rev-vdW-DF2 predicts that CoGeO₂ (space group Cm, no. 8) (fixed MnGeO₂ cell) has a DOS within ~0.2 eV of E_F of 0.932 states/eV per atom and a highest spin moment of any atom of 1.941 μ_B.
GGA-PBEsol gives indium germanide (In₂Ge) (space group Fm3̄m, no. 225) (remark: doubtful) a DOS within ~0.2 eV of E_F of 0.235 states/eV per atom.
GGA-PBEsol gives intermetallic Y₅CoAu₄ (space group P4/mmm, no. 123) a DOS within ~0.2 eV of E_F of 0.704 states/eV per atom, a spin polarization P close to the Fermi level of 1.17 % and a highest spin moment of any atom of 0.924 μ_B.
LDA predicts that intermetallic Mg₂CoSn (space group P6₃/mmc, no. 194) (biaxially strained by +1% in the (0001) plane) has a DOS within ~0.2 eV of E_F of 0.607 states/eV per atom.
LDA predicts that Pb₂Cr₃As₂O₂ (space group I4̄m2, no. 119) (-3% biaxial strain in (001), no Poisson relaxation) has a DOS within ~0.2 eV of E_F of 0.749 states/eV per atom, a spin polarization P close to the Fermi level of 34.44 % and a highest spin moment of any atom of 2.838 μ_B.
HSE06+D3(BJ) predicts that 2H-NbSe2 (space group P63/mmc) has a DOS within ~0.2 eV of E_F of 0.732 states/eV per atom.
LDA predicts that intermetallic CoPtPdNi (space group P2/m, no. 10) has a DOS within ~0.2 eV of E_F of 1.385 states/eV per atom, a mean Fermi speed of 2.598 10⁵ m/s, a spin polarization P close to the Fermi level of -71.94 % and a highest spin moment of any atom of 2.001 μ_B.
GGA-PBEsol predicts that niobium gallium carbide (Nb₄GaC₂) (space group R3̄m, no. 166) (ε = +2% along [112̄0], all other strain components zero) has a DOS within ~0.2 eV of E_F of 0.413 states/eV per atom, an energy difference ΔE with respect to the unstrained lattice of 6.439 meV/atom and a uniaxial stress (+ tensile, − compressive) of 7.116 GPa.
GGA-PBEsol gives intermetallic YPd₂Al (space group P6₃/mmc, no. 194) (biaxially strained by +2% in the (0001) plane) a DOS within ~0.2 eV of E_F of 0.557 states/eV per atom and an average in-plane stress (tensile positive) of 3.955 GPa.
HSE gives MoS2 (space group R-3m) a DOS within ~0.2 eV of E_F of 0.355 states/eV per atom and a mean Fermi speed of 4.181 10⁵ m/s.
GGA-PBEsol gives Ca2Pt2Zn (space group Immm) a DOS within ~0.2 eV of E_F of 0.400 states/eV per atom, a Voigt–Reuss–Hill shear modulus of 38.24 GPa, a VRH Young's modulus of 100.3 GPa, a ν_H of 0.312, a longitudinal wave speed c_L in a polycrystal of 4.007 km/s and a v_t (polycrystal) of 2.095 km/s.
vdW-DF3-opt2 predicts that PdAg (space group Fd-3m) has a DOS within ~0.2 eV of E_F of 0.568 states/eV per atom.
SCAN+rVV10 gives ordered YP₀.₂₅Sb₀.₇₅ (space group Cmmm, no. 65) a DOS within ~0.2 eV of E_F of 0.118 states/eV per atom.
AM05 predicts that Yb2PdAuSb2 (space group P-4m2) has a DOS within ~0.2 eV of E_F of 0.463 states/eV per atom.
HSE gives Sr2Pd3CuBi4 (space group P-4m2) a DOS within ~0.2 eV of E_F of 0.387 states/eV per atom.
GGA-PBEsol predicts that ScRhGeAl₄ (space group P4/mmm, no. 123) has a DOS within ~0.2 eV of E_F of 0.341 states/eV per atom, a Voigt–Reuss–Hill shear modulus of 54.11 GPa, a VRH Young's modulus of 138.8 GPa, a C11 of 200.4 GPa, a C12 of 50.00 GPa and a C13 of 64.15 GPa.